Q: What does r2SCAN+rVV10 give for the reaction Ru(tmm)(CO)3 → C7H5O3Ru* + H* (by C-H scission; Ru(tmm)(CO)3 = tricarbonyl(trimethylenemethane)ruthenium) at a full inhibitor layer of aniline (bound by aniline → C6H6N* + ½ H2; 2.0 per nm²) on Co(0001) (clean surface) (surface cell area 1.47 nm²) (remark: the inhibitors move aside, over an unknown barrier)?
A: The Bader partial charge on the reacting Co atom in the transition-state structure is 0.07 e, the Bader partial charge on the reacting C atom in the transition-state structure is -0.45 e and the Bader partial charge on the reacting H atom in the transition-state structure is -0.09 e.